homolytic cleavage of the Ge–N bond in gaseous GeN, parent molecule: germanium mononitride / B2GP-PLYP-D3(BJ)//ωB97X-D3(BJ) (remark: not checked against measurements; spin-contaminated; an atom's spin-orbit lowering may be too small) / bond dissociation energy at 0 K 3.32 eV
C substituting for Si at the Σ11 (113)[1-10] symmetric tilt grain boundary in fluorite CoSi2, substituting on the most compressed Si site, one solute atom per 0.94 nm² / DFT-r2SCAN (remark: not checked against measurements) / segregation energy from a substitutional site in bulk CoSi2 (negative if bound) -1.40 eV
gaseous [(ZnBr2)2]⁻, doublet, rearranged, anion of: zinc dibromide dimer / ωB97X-D3(BJ) / least positive Hirshfeld charge on one Zn atom 0.08 e / most positive Hirshfeld charge on one Zn atom 0.31 e / least positive Hirshfeld charge on one Br atom -0.42 e / most positive Hirshfeld charge on one Br atom -0.32 e / lowest Hirshfeld spin population on one Zn atom 0.01 / highest Hirshfeld spin population on one Zn atom 0.79
amorphous Al2O3 with 7.2 OH per nm², reaction [C5HF6O2]* + MoCl5 → Cl* + [C5HF6O2]MoCl4* at a full inhibitor layer of hexafluoroacetylacetone (enol) (bound by Hhfac + OH* → C5HO2F6* + H2O; 2.7 per nm²), 1.11 nm² cell, gas at 10 Pa / transition-state theory on optB88-vdW//r²SCAN+rVV10 (remark: not checked against measurements; from a constrained structure, not a true saddle; one patch of a glass that a learned potential made; the final products' energy is unknown; the slab has a lower form; with estimated vibrations) / log10 of the net rate per site in s⁻¹, ignoring competing reactions (250 °C) -31.3 / log10 of the net rate per site in s⁻¹, ignoring competing reactions (400 °C) -24.9 / log10 of the net rate per site in s⁻¹, ignoring competing reactions (550 °C) -20.8
wurtzite AlN with 8.33% Lu on the cation sublattice, (0001) thin film, -3% epitaxial strain, one Al44Lu4N48 SQS supercell, lowest unconstrained path found for ferroelectric switching of 48 f.u. / DFT (LDA) (remark: not checked against measurements) / switching barrier 87.3 meV per formula unit
tantalum nitride (TaN) [P-6m2, no. 187], unsupported Ø 0.92 nm nanowire with [2-1-10] axial orientation, made, Ta9N9 per period, 18 atoms in total / PBEsol on rescaled r²SCAN geometries (remark: functionals differ widely on its moments; another spin state competes) / largest atomic magnetic moment 0.19 μB / lowest atomic magnetic moment (negative if opposed to the largest) -0.03 μB / net sum of the atomic magnetic moments (per 18-atom cell) 0.28 μB
dissociation step *RhCl(CO) → *RhCl + *CO on I/Rh(111) with 4.0 I atoms per nm² already on the surface, slab area 1.01 × 10⁻¹⁴ cm² per cell / rev-vdW-DF2 (remark: this method puts whole depositions too far uphill) / reaction energy (each species adsorbed separately) 0.14 eV
gaseous Fe(CO)(NO)2⁻, doublet, anion of: carbonyldinitrosyliron / ωB97X-D3(BJ) / zero-point energy 0.559 eV / lowest harmonic wavenumber 62 cm-1 / highest harmonic wavenumber 1974 cm-1